{"formula": "clean copper (111) surface", "case": "reaction Hf(NEtMe)4 → C12H31HfN4* + H* (by C-H scission; Hf(NEtMe)4 = tetrakis(ethylmethylamido)hafnium) at a full inhibitor layer of acetylacetone (enol) (bound by Hacac → C5H7O2* + ½ H2; 2.7 per nm²), 1.48 nm² cell", "xc": "r2SCAN+rVV10", "remark": "the inhibitors move aside, over an unknown barrier", "Bader charge of the reacting Cu atom at the transition state [e]": 0.06, "Bader charge of the reacting C atom at the transition state [e]": 0.54, "Bader charge of the reacting H atom at the transition state [e]": -0.27}
{"formula": "Cu2O(100) with 5.6 bridging OH per nm² (a model of copper's native oxide)", "case": "reaction Ru(EtCp)(NC4H4) → C11H12NRu* + H* (by C-H scission; Ru(EtCp)(NC4H4) = (ethylcyclopentadienyl)(pyrrolyl)ruthenium), 1.43 nm² cell", "xc": "r2SCAN+rVV10", "Bader charge of the reacting Cu atom at the transition state [e]": 0.48, "Bader charge of the reacting O atom at the transition state [e]": -1.17, "Bader charge of the reacting C atom at the transition state [e]": -0.04, "Bader charge of the reacting H atom at the transition state [e]": 0.46}